[RPBE//rev-vdW-DF2] SiHBr adsorbed on Si-terminated ZrSi2(021) (axes c < a < b) (remark: the same calculation in rev-vdW-DF2 missed its lab check): formation energy (gas-phase references: SiH4, HBr, H2) = -1.15 eV
[HSE06 on r²SCAN geometries] non-crystalline In–Ga–Zn oxide with [In]:[Ga]:[Zn] = 2:1:1, O atom (bonded to 1 In, 1 Ga and 2 Zn; 2.96 Å from the defect) at interstitial H (charge -1; as H on metal; nearest metals Zn at 1.7 Å, Zn at 1.7 Å, In at 2.5 Å, Ga at 3.0 Å and Zn at 3.2 Å) (remark: such values missed their lab check; a learned potential made the glass; usually not the lowest form at this charge): C_Q(¹⁷O) = 3.52 MHz
[rev-vdW-DF2] interstitial N atom beneath the tetragonal WSi2(112) surface with Si termination, N areal density 1.2 nm⁻², energetically preferred site in the top 2.15 Å of the solid: wavenumber ν̃ of the lowest of three localised nitrogen vibrations in a static lattice = 373 cm⁻¹, second lowest of the three N normal-mode frequencies in a rigid host = 426 cm⁻¹, largest of the three nitrogen vibration frequencies in the rigid-lattice approximation = 663 cm⁻¹
[ωB97X-D3(BJ)] the transition state of the gas-phase reaction MoCl5 + SiF(OSiH3)3 → MoCl4F + SiCl(OSiH3)3, doublet path; second reactant: a molecular model of a fluoride; surface modeled: silica: breaking Mo–Cl bond length = 2.42 Å, Mo-Cl Mayer bond order (breaking bond) = 0.74, breaking Si–F bond length = 1.83 Å, Si-F Mayer bond order (breaking bond) = 0.57, forming Mo–F bond length = 2.10 Å, Mayer bond order of the incipient Mo···F bond = 0.33
[rev-vdW-DF2] adsorbed CH3CHCH on the Si-terminated (011) facet of PtSi (axes chosen so that b < a < c): adsorbate net charge from Bader charge analysis = -0.64 e, adsorption-induced work function change at a coverage of one adsorbate per 1.58 nm² = -0.36 eV, highest adsorbate normal-mode frequency (harmonic approximation) = 3028 cm⁻¹
[r2SCAN meta-GGA] N solute at the Σ5(310)[001] STGB in fcc Ir, Γ = 1/0.94 atoms/nm² (remark: only its sign was checked against measurements): solute-induced change in the work of separation per solute atom in the Rice-Wang model, lowest-energy site on either fracture surface (negative = embrittling) = -1.82 eV, areal change in separation energy caused by the solute, for the most favorable site on either fracture surface = -0.31 J/m²
[DFT (PBEsol)] Ru (P63/mmc), N atoms randomly occupying interstitial sites, concentration of 6.2 per 100 host sites: smallest nearest-neighbour separation between nitrogen atoms = 2.58 Å, minimum interatomic distance r_min for N-Ru pairs = 1.96 Å, smallest nearest-neighbour separation between ruthenium atoms = 2.48 Å
[LAK on r²SCAN geometries] amorphous gallium-zinc oxide (5:1 Ga:Zn), Ga atom (bonded to 4 O; 3.03 Å from the defect) at interstitial H (charge -1; as H on metal; nearest metals Ga at 1.6 Å, Ga at 2.4 Å, Ga at 2.9 Å, Ga at 3.0 Å and Zn at 3.1 Å) (remark: such values missed their lab check; a learned potential made the glass; usually not the lowest form at this charge): ⁷¹Ga quadrupolar coupling constant C_Q = 17.0 MHz
[r²SCAN+rVV10] clean (110) facet of rutile-structured SnO2, reaction Sn* + NbF5(g) → [1 Nb in Sn's place, with 1 F adsorbed]* + SnF4(g) at a top Sn atom (originally bonded to 5 O), A = 1.29 nm² per surface cell (remark: not checked against measurements; sensitive to the slab's thickness): energy of reaction for the conversion = 0.75 eV
[ωB97M-V/SMD//B3LYP-D4] reaction of H3O⁺(aq) with the InN model cluster In(OH)F(H2O)-NHIn(OH)2(H2O) that hydrolyzes the In–N bond, reactants plus 3 explicit H2O, etchant conc. 1 M, hydrolysis route (remark: this method missed its lab check; the metal has fewer neighbors than in many solids, so may react far more easily than its film; the metal may hold too few waters; ωB97M-V's barriers on metals are below measured ones; forms with a further bridge, which can be much lower, were left out): gas-phase ΔEel part of the activation Gibbs energy at 25 °C = 112.3 kJ mol⁻¹, continuum solvation correction ΔΔG_solv to the free-energy barrier at 25 °C = -32.7 kJ mol⁻¹, ZPE part of the Gibbs barrier (25 °C) = -5.3 kJ mol⁻¹, thermal enthalpy contribution to ΔG‡ at 25 °C = -2.0 kJ mol⁻¹, activation entropy term −TΔS‡ at 25 °C = 3.5 kJ mol⁻¹
[CCSD(T)//ωB97X-D3(BJ)] gas-phase dissociative electron attachment e⁻ + BuPO3H2 → CH2CH2P(O)(OH)2⁻ (rearranged) + C2H5, parent molecule: butylphosphonic acid (remark: not checked against measurements): minimum energy thermochemically required for the reaction at 0 K = 0.27 eV
[PBE0-D3(BJ)] gaseous AgCl(CNMe), CNMe: methyl isocyanide: molecular dipole = 11.34 D, HOMO level = -6.92 eV, theoretical ΔE_HOMO-LUMO = 5.67 eV, zero-point vibrational energy (ZPVE) = 126.9 kJ mol⁻¹, molar entropy under standard conditions of pressure, 298 K = 345 J/(mol K), harmonic wavenumber of the strongest infrared band = 2339 cm⁻¹
[r2SCAN meta-GGA] TiSi (Pnma), interstitial B (B_i) diffusion, rate-limiting transition state for 3D diffusion, B with 3 Si and 2 Ti neighbors: Bader charge on B = -1.91 e, Bader atomic volume of boron = 12.8 Å^3
[rev-vdW-DF2] decomposition of surface-bound Ni(CH2CHCH2)(CH2CCH2) to surface-bound Ni(CH2CHCH2) and CH2CCH2 on silicon-terminated NiSi2(111) (remark: this method missed its lab check): energy barrier for the surface reaction from the adsorbed initial state = 0.66 eV
[HSE06 hybrid DFT] alpha-quartz SiO2 (P3221), F on O's site next to P on Si's site, charge -1, spin 1/2, about C1 symmetry (remark: this charge is never the stable one): total fluorine spin population = 0.04 electrons, total oxygen spin population = 0.28 electrons, total phosphorus spin population = 0.40 electrons, total silicon spin population = 0.27 electrons
[HSE06 on r²SCAN geometries] amorphous InGaZnO4, O atom (bonded to 1 In and 3 Zn; 2.65 Å from the defect) at an O vacancy holding one H (charge +1; as H on metal; the missing O was bonded to 1 In and 3 Zn; nearest metals Zn at 1.9 Å, Zn at 2.0 Å, In at 2.0 Å, Zn at 2.8 Å and Zn at 3.3 Å) (remark: such values missed their lab check; a learned potential made the glass; includes a lasting rearrangement of the glass; the sign means little, as η is near 1): C_Q(¹⁷O) = -1.57 MHz
[ωB97X-D3(BJ)] gaseous W(OH)4⁻, doublet, anion of: tetrahydroxotungsten: centre-to-ligand W–O distance = 1.970 Å, smallest angle subtended at tungsten by two bonded oxygen atoms = 90 degrees, max. bond angle O-W-O = 180 degrees
[PBEsol on r²SCAN geometries] Y_W substitutional defect in amorphous W2N, site-averaged (remark: not checked against measurements; a learned potential made the glass; only 2 sites gave a value; sites were chosen for an easy hop of the host's atom): vacancy exchange barrier with a neighboring W vacancy = 0.57 eV, excess activation energy of vacancy-mediated hopping over W's own (hop barrier difference less vacancy binding) = -2.37 eV
[transition-state theory on r²SCAN+rVV10] bare W(110), reaction MoOCl4 → MoOCl3* + Cl* at a full inhibitor layer of pyridine (bound by pyridine → C5H4N* + ½ H2; 4.7 per nm²), 1.48 nm² cell, gas at 10 Pa (remark: not checked against measurements; each molecule is taken to wait as the bound ion; the adsorbed precursor is ionized, so this holds only at about one per cell; the inhibitors move aside, over an unknown barrier; the product can fall back, so it assumes a further step that takes 1 s; with estimated vibrations): log10(net TOF / s⁻¹) at 250 °C, without competing reactions = -11.2, log10(net TOF / s⁻¹) at 400 °C, without competing reactions = -9.0, log10(net TOF / s⁻¹) at 550 °C, without competing reactions = -7.6
[rev-vdW-DF2//r²SCAN+rVV10] SiMe3(OMe) adsorbed on hydroxylated monoclinic ZrO2(-111), with 4.5 bridging OH per nm², molecular adsorbate, areal density 0.75 nm⁻² (remark: not checked against measurements; a bond of the surface opens): adsorbate binding energy Eb (more negative = stronger binding) = -0.87 eV
[r2SCAN meta-GGA] antipolar o-HfO2 (Pbca) with 9.38% Pb cation substitution compensated by 4.69% vacancies on the O sublattice, fully relaxed, single Hf29Pb3O61 SQS (remark: not checked against measurements): relative energy with respect to the ferroelectric Pca2_1 phase = -4.7 meV per formula unit
[DFT (PBEsol)] wurtzite GaN with Dy on 33.3% of the cation sites, stress-free, one quasi-random Ga32Dy16N48 cell, single domain (remark: not checked against measurements): e33 = 1.73 C m⁻², e31 = -0.62 C m⁻², e15 = -0.33 C m⁻², e31,f = -1.57 C m⁻²
[r2SCAN meta-GGA] non-crystalline In–Ga–Zn oxide with [In]:[Ga]:[Zn] = 1:1:4, 11 non-hydroxyl O atoms (those within 4 Å of the defect) at interstitial H (charge -1; as a hydroxyl; nearest metals Ga at 2.5 Å, Zn at 2.7 Å, In at 2.8 Å, Ga at 3.4 Å and Zn at 3.6 Å) (remark: not checked against measurements; a learned potential made the glass; metals trap two of the electrons, and in HSE06 such forms are almost never as stable as charge +1; includes a lasting rearrangement of the glass; without the cell's charged background, about 0.2 eV higher per unit of positive charge): average initial-state O 1s BE shift vs. the same atoms in the defect-free cell = 0.09 eV
[DD-RSH-CAM] trigonal Te (P3121), interstitial B atom (remark: an unsure finite-size correction; a lower state may be missing; a charge may not be stable; this method missed its lab check on levels): E_ZPL (electron capture, initial charge +1) = 0.25 eV, lattice reorganization energy λ (e⁻ capture, initial q = +1) = 0.09 eV, mean phonon energy of the q → q − 1 electron-capture transition with q = +1 = 24 meV, classical electron capture barrier for charge state +1 = 0.07 eV
[ωB97X-D3(BJ)] gaseous RhHF2, name: difluorohydridorhodium: highest Hirshfeld atomic spin density on any F atom = 0.19
[rev-vdW-DF2] the reaction CH2NCH* → CH2NC* + H* on Ni/Si-terminated NiSi(010) (axes b < a < c): dTS(C-H), breaking bond = 1.87 Å, TS imaginary mode frequency with a frozen slab (absolute value) = 571 cm⁻¹, net atomic Bader charges summed over the adsorbate in the transition state = -2.04 e, zero-point energy contribution to the forward activation barrier = -0.15 eV
[r²SCAN-D4//ωB97X-D3(BJ)] gas-phase dissociative ionization e⁻ + HfCl3(NEtMe) → HfCl3 + NEtMe⁺ (rearranged) + 2 e⁻ (remark: not checked against measurements): minimum energy thermochemically required for the reaction at 0 K = 9.40 eV
[rev-vdW-DF2//r²SCAN+rVV10] bulk CoCl2 (R-3m), etch reaction CoCl2(s) + 2 CH3CN(g) → CoCl2(CH3CN)2(g) (remark: only r2SCAN+rVV10 has a lab check's verdict): energy of the overall reaction per atom removed = 0.11 eV
[harmonic transition-state theory on RPBE//rev-vdW-DF2] MoSi2(10-11) surface reaction CHCHCHCHCH* → CHCHCHCCH* + H* (hexagonal crystal structure, Si-terminated slab): log10 of the forward rate constant in s⁻¹ at 200 °C = 3.6, log10 of the forward rate constant in s⁻¹ at 300 °C = 5.3, log10 of the forward rate constant in s⁻¹ at 400 °C = 6.4, log10 of the reverse rate constant in s⁻¹ at 300 °C, per site at unit coverages = 5.4
[rev-vdW-DF2] Co(0001) with adsorbed CH3N(CH)CH2CN(CH3)CH3: adsorbate net charge from Bader charge analysis = -0.74 e, adsorption-induced work function change at a coverage of one adsorbate per 0.85 nm² = -1.84 eV, highest adsorbate normal-mode frequency (harmonic approximation) = 3019 cm⁻¹
[ωB97M-V//ωB97X-D3(BJ)] dissociation of gaseous ScCl2(SH)⁻ into ScCl2 and SH⁻ (remark: not checked against measurements; unsure, as CCSD(T) disagrees): energy change on dissociation at 0 K = 3.38 eV
[G0W0@r²SCAN + r²SCAN relaxation energies] zinc-blende GeSi (F-43m), Re on the Si site (remark: spin-orbit coupling matters here, and is left out; less sure for a partly filled d or f shell; not converged with the cell's size; not checked against measurements): acceptor ionization energy (-/0) = 0.45 eV